Simulation summary

crystal	space group	case	functional	median mean free path of heat-carrying phonons [nm]	v_median of heat-carrying phonons [km s⁻¹]	median τph (heat carriers) [ps]
rhombohedral GeSb2Te4	No. 160	temp. 300 K	r²SCAN+rVV10	11	1.3	8.1
TbAl3(BO3)4	R32	at 300 K	r2SCAN meta-GGA	22	3.3	6.0
orthorhombic K5AuO2I2	No. 55	temp. 300 K	r²SCAN+rVV10	13	1.8	6.9
2H-MoS2	P63/mmc	at 300 K	r²SCAN+rVV10	160	3.8	30
B20 CoSi	No. 198	temp. 600 K	r2SCAN meta-GGA	12	4.0	3.0
Gd3AuO6	P-1	at 600 K	r2SCAN meta-GGA	39	2.6	13
monoclinic ZrMo2O8	No. 12	temp. 300 K	r²SCAN+rVV10	7.9	2.4	3.2
monoclinic Ag2CdSiTeS3	No. 8	temp. 300 K	r2SCAN meta-GGA	22	1.5	13
LaCr4Se8	R-3m	at 300 K	r2SCAN meta-GGA	30	1.9	16
cubic SrSiO3	No. 221	temp. 300 K	r2SCAN meta-GGA	32	4.8	6.4
rhombohedral MgPt(BO3)2	No. 148	temp. 600 K	r2SCAN meta-GGA	38	3.6	9.6
rhombohedral BaMg3(CO3)4	No. 155	temp. 300 K	r2SCAN meta-GGA	7.5	2.6	3.2